Calculated properties

Q: What does DFT-r2SCAN give for amorphous Mg70Cu28.5Au1.5 (remark: a learned potential made the glass)?
A: The harmonic heat capacity (500 K) is 0.638 J/(g K) and the harmonic heat capacity (600 K) is 0.643 J/(g K).

Task: estimate the DFT-r2SCAN result for Ta_{Si} in amorphous SiN₁.₃₃₃ (site-averaged, E_F at the VBM, referenced to bcc Ta and elemental Si) (remark: the same calculation in HSE06 failed its lab check in oxides; a learned potential made the glass).
Answer: formation energy (charge +1) -0.02 eV, formation energy (charge 0) 1.79 eV and formation energy (charge -1) 3.55 eV

Q: What does r2SCAN+rVV10 give for amorphous Si₁₇.₆La₇.₄Ti₆.₇Al₃.₅O₆₄.₉ (remark: a learned potential made the glass)?
A: The Cahill-Pohl minimum thermal conductivity at 300 K is 0.96 W/(m K), the Cahill-Pohl minimum thermal conductivity at high temperature is 1.1 W/(m K), the longitudinal speed of sound is 5.23 km/s and the transverse speed of sound is 2.94 km/s.

Q: What does DFT-HSE06 give for amorphous GeTeSe (atomic ratio Ge:Te:Se = 27:28.5:44.5) (remark: a learned potential made the glass)?
A: The computed gap without tail states is 1.783 eV.

Q: What does r2SCAN+rVV10 give for amorphous SiC₂.₅₇₁ (density 2.176 g/cm³) (remark: a learned potential made the glass; this method failed its lab check; its conductivities tend to be low)?
A: The Allen-Feldman thermal conductivity at 300 K is 1.01 W/(m K) and the thermal diffusivity at 300 K is 0.598 mm²/s.

Task: estimate the r2SCAN+rVV10 result for amorphous Si at 2.262 g/cm³ (remark: a learned potential made the glass).
Answer: harmonic heat capacity (500 K) 0.821 J/(g K) and harmonic heat capacity (600 K) 0.841 J/(g K)

Task: estimate the DFT-r2SCAN result for amorphous In₂₂.₄Si₁₀.₂Ga₅.₃O₆₂ (remark: a learned potential made the glass).
Answer: static dielectric constant 13.026

Q: What does r2SCAN+rVV10 give for amorphous Hf₂₂.₉Lu₆.₂Ta₃.₁La₂.₁O₆₅.₈ (remark: a learned potential made the glass)?
A: The Cahill-Pohl minimum thermal conductivity at 300 K is 0.86 W/(m K), the Cahill-Pohl minimum thermal conductivity at high temperature is 0.94 W/(m K), the longitudinal speed of sound is 4.54 km/s and the transverse speed of sound is 2.37 km/s.

Q: What does r2SCAN+rVV10 give for amorphous Ga₁₇.₉In₁₄.₃Sn₄.₄Zn₃.₂O₆₀.₂ (remark: a learned potential made the glass)?
A: The harmonic heat capacity (100 K) is 0.182 J/(g K), the harmonic heat capacity (150 K) is 0.266 J/(g K), the harmonic heat capacity (200 K) is 0.332 J/(g K), the harmonic heat capacity (250 K) is 0.381 J/(g K), the harmonic heat capacity (300 K) is 0.417 J/(g K) and the harmonic heat capacity (400 K) is 0.463 J/(g K).

Task: estimate the DFT-r2SCAN result for amorphous Ni69Si19Mg12 (remark: a learned potential made the glass).
Answer: density 6.97 g/cm³

Q: What does r2SCAN+rVV10 give for amorphous GeTe (atomic ratio Ge:Te = 32:68) (remark: a learned potential made the glass)?
A: The density is 5.458 g/cm³, the Young's modulus is 22.002 GPa, the mean coordination is 2.737, the mean bond length is 2.696 Å and the formation energy is 0.062 eV/atom.

Q: What does r2SCAN+rVV10 give for amorphous Si54Mg40B6 oxide (remark: a learned potential made the glass)?
A: The density is 2.57 g/cm³.

Q: What does r2SCAN+rVV10 give for amorphous Al₂₅.₁Hf₁₂.₄O₆₂.₅ (remark: a learned potential made the glass; this method failed its lab check; its conductivities tend to be low)?
A: The Allen-Feldman thermal conductivity (100 K) is 0.382 W/(m K), the Allen-Feldman thermal conductivity (150 K) is 0.591 W/(m K), the Allen-Feldman thermal conductivity (200 K) is 0.760 W/(m K), the Allen-Feldman thermal conductivity (250 K) is 0.889 W/(m K), the Allen-Feldman thermal conductivity (400 K) is 1.11 W/(m K) and the Allen-Feldman thermal conductivity (500 K) is 1.18 W/(m K).

Q: What does DFT-HSE06 give for Hf_{Nb} in amorphous Nb₂O₅ (mean across sites) (remark: this method missed its lab check; a learned potential made the glass)?
A: The vertical level above valence band (charge 0 to -1) is 2.70 eV and the vertical level below conduction band (charge 0 to -1) is 1.59 eV.

Q: What does r2SCAN+rVV10 give for amorphous GeSbTeSe (atomic ratio Ge:Sb:Te:Se = 10:55:26:9) (remark: a learned potential made the glass)?
A: The density is 5.845 g/cm³, the Young's modulus is 26.485 GPa, the mean coordination is 2.880, the mean bond length is 2.816 Å and the formation energy is 0.044 eV/atom.

Q: What does r2SCAN+rVV10 give for amorphous Sn76In24 oxide (remark: a learned potential made the glass; this method failed its lab check; its conductivities tend to be low)?
A: The Allen-Feldman thermal conductivity at 300 K is 0.843 W/(m K) and the thermal diffusivity at 300 K is 0.339 mm²/s.